Calculated properties

[harmonic transition-state theory on rev-vdW-DF2] reaction AlH(acac)* → Al(acac)* + H* on Ru(0001), acac: acetylacetonate (remark: this method missed its lab check on barriers): log10(kf/s⁻¹) at 200 °C = 13.0, log10(kf/s⁻¹) at 300 °C = 13.1, log10(kf/s⁻¹) at 400 °C = 12.9, base-10 logarithm of the per-site reverse rate constant in s⁻¹ at 300 °C and unit coverages = 13.0
[harmonic transition-state theory on rev-vdW-DF2] the reaction NH2N* → NHN* + H* on Mo(110) (remark: this method missed its lab check on barriers): log10(kf/s⁻¹) at 200 °C = 3.9, log10(kf/s⁻¹) at 300 °C = 5.6, log10(kf/s⁻¹) at 400 °C = 6.7, base-10 logarithm of the per-site reverse rate constant in s⁻¹ at 300 °C and unit coverages = -1.4